## cesium thallium copper chloride CsTlCu2Cl4 (#23)
r²SCAN+SOC results
conduction-band effective mass: 1.01 m_e

## V2PdN (P63/mmc)
MS2 results
E_f: -0.76 eV per atom

## MgZnIn (F-43m)
MS2 results
calculated bandgap: 0.00 eV

## gallium aluminum indium phosphide Ga2Al2In3P7 (#44)
DFT-HSE06 results
theoretical density: 3.971 g/cc
average nearest-neighbour interatomic distance: 2.409 Å
unit cell dimension a: 3.990 Å
b lattice parameter: 27.95 Å
unit-cell edge length c: 5.658 Å
average nearest-neighbor distance around Al (CN = 4): 2.379 Å

## GeGa2O4 (#40), under biaxial strain of +1% in the (010) plane
DFT-PBEsol results
average volume per atom: 14.7 A^3/atom

## AgMn2InTe4 (I-42m), -1.5% biaxial strain in the (001) plane
MS0 results
average volume per atom: 31.8 A^3/atom

## lanthanum platinum iridium germanide LaPtIrGe2 (#119)
DFT-r2SCAN results
phonon contribution to the basal-plane electrical resistivity at 300 K: 85.36 uOhm cm
ρ_ph(300 K) along c: 52.51 uOhm cm
λ: 0.887
mean free path of electrons at 300 K: 3.514 nm

## scandium ruthenium phosphide ScRu6P4 (#187)
DFT-PBEsol results
calculated bandgap: 0.00 eV

## Ta2TiNb3 intermetallic (#166), in the Ta2Nb3V lattice
DFT-HSE06 results
remark: without LO-TO splitting
highest-frequency Γ mode without LO–TO splitting: 372 1/cm

## vanadium tantalum molybdenum carbide V3Ta2MoC6 (#99)
DFT-PBEsol results
bulk modulus B_0: 325 GPa

## Na2ZnSnS4 (I-42m)
DFT-r2SCAN results
unit cell dimension a: 5.477 Å
unit-cell edge length c: 13.22 Å
theoretical density: 3.001 g/cc
average nearest-neighbour interatomic distance: 2.458 Å
average nearest-neighbor distance around S (CN = 4): 2.553 Å

## LaAgCu4 intermetallic (#216)
DFT-r2SCAN results
resistivity ρ at 300 K: 27.6 uOhm cm

## 2H-WSe2 (P63/mmc), +2.25% biaxial strain in the (0001) plane
rev-vdW-DF2 results
strain-induced change in total energy: 13.17 meV atom⁻¹
mean in-plane stress σ_∥ (positive = tensile): 4.646 GPa

## cesium magnesium copper selenide CsMgCuSe2 (#67)
DFT-r2SCAN results
E_f: -1.12 eV per atom

## Ba2HFCl2 (#115)
optPBE-vdW results
E_f: -2.68 eV per atom

## PtPdGeSi (Pmn21)
DFT-PBEsol results
average volume per atom: 15.4 A^3/atom

## AuZn (P-6m2), on the lattice of AuAl
rev-vdW-DF2 results
near-Fermi-level density of states (DOS, window half-width ≈ 0.2 eV): 0.386 states/eV per atom

## Ga6AlAs7 (I-4m2)
GW (G₀W₀@r²SCAN) results
calculated bandgap: 1.62 eV

## zinc hafnium oxide ZnHfO3 (#148)
DD-RSH-CAM results
calculated bandgap: 7.08 eV

## ZrTaMo3 intermetallic (#42)
DFT-r2SCAN results
average volume per atom: 17.1 A^3/atom

## barium scandium zirconium oxide Ba2ScZrO6 (#225)
PBEsol+SOC results
near-Fermi-level density of states (DOS, window half-width ≈ 0.2 eV): 0.717 states/eV per atom

## HgCdC4N4S4 (#82), under uniaxial strain of -3% in the [100] direction
DFT-PBEsol results
static relative permittivity: 5.7

## Ta2TiSiC4 (#156)
PET-OMAD-S (machine-learned potential) results
modulus of rigidity (Hill average): 77.00 GPa
VRH-averaged elastic modulus E: 204.2 GPa
elastic modulus C11: 308.8 GPa
elastic modulus C12: 133.6 GPa
elastic modulus C13: 134.9 GPa
elastic modulus C33: 338.7 GPa

## TiAl3-type Pd3In (I4/mmm), at 5 GPa
SCAN results
near-Fermi-level density of states (DOS, window half-width ≈ 0.2 eV): 0.374 states/eV per atom
mean Fermi velocity ⟨v_F⟩: 6.982 10⁵ m/s

## nickel copper nitride Ni3CuN (#221)
DFT (LDA) results
E_f: -0.16 eV per atom

## Ta3TiRh2 (P4mm)
DFT-PBEsol results
remark: doubtful: the cell is unstable against strain in DFT
elastic modulus C11: 240.2 GPa
elastic modulus C12: 267.1 GPa
elastic modulus C13: 174.6 GPa
elastic modulus C33: 289.6 GPa
elastic modulus C44: 95.67 GPa

## In2C3N6 (R-3c)
PET-MAD-S 1.6 (machine-learned potential) results
E_f: -0.10 eV per atom

## tantalum carbide Ta4C (#141)
optB88-vdW results
near-Fermi-level density of states (DOS, window half-width ≈ 0.2 eV): 0.549 states/eV per atom

## TiPdZnIn intermetallic (#216)
DFT-HSE06 results
E_f: -0.42 eV per atom

## ordered Hf0.5Ti0.5Zn2 (#47)
HSE03 results
calculated bandgap: 0.00 eV

## c-Zr3N4, under biaxial strain of +2% in the (001) plane
PET-OMat-S (machine-learned potential) results
wavenumber of the lowest-lying optical phonon at the Brillouin zone centre (negative if imaginary): 109.6 1/cm

## TaSi3Ge4 (#160)
DFT-r2SCAN results
near-Fermi-level density of states (DOS, window half-width ≈ 0.2 eV): 0.497 states/eV per atom